Computed values

PET-OMat-S (machine-learned potential) gives Ta7Ru (space group I4/mmm) a bulk modulus B$_{0}$ of 203 GPa. PBEsol predicts that ZnSiPSb (space group Cc) has an aggregate shear-wave velocity V$_{S}$ of 3.029 km/s and a Debye temperature derived from elastic moduli of 354.9 K. HSE06 predicts that Ag$_{4}$AuLa$_{2}$Pd (space group P1) has a N(E) within ~0.4 eV of E$_{F}$ of 0.305 states/eV per atom. PBE0-1/3 predicts that C$_{16}$H$_{11}$BrO (space group P1) has a computed min. direct gap of 4.314 eV. SCAN+rVV10 gives Cr$_{2}$Hg$_{4}$Rh$_{3}$Ru$_{3}$ (space group Pmmm) (remark: doubtful) a net magnetic moment μ of 0.44 Bohr magnetons per atom. PBEsol gives YSc3In2N6 (space group Amm2) (-2.4% biaxial strain in the (001) plane) a computed min. direct gap of 0.799 eV. rSCAN gives ordered Ga$_{0.4}$Al$_{0.6}$P (space group Cm) (-0.75% uniaxial strain along [100]) a mean atomic volume of 20.4 A^3/atom. HSE06 predicts that Pd$_{6}$ScSn$_{2}$ (space group P$\bar{6}$2m) has a computed energy gap of 0.00 eV. AM05 gives O$_{2}$PdZn (space group R$\bar{3}$m) a N(E) within ~0.2 eV of E$_{F}$ of 0.675 states/eV per atom and an average v$_{F}$ of 3.751 10⁵ m/s. PBEsol predicts that CoMo$_{4}$Rh (space group F$\bar{4}$3m) has a net magnetic moment μ of 0.19 Bohr magnetons per atom. GW (G₀W₀@PBEsol) gives GaLi$_{2}$Rh (space group F$\bar{4}$3m) (-2.4% biaxial strain in the (001) plane) a computed energy gap of 0.00 eV. LAK gives AsCa$_{2}$Cs$_{2}$P (space group P4mm) a formation energy per atom of -0.96 eV per atom.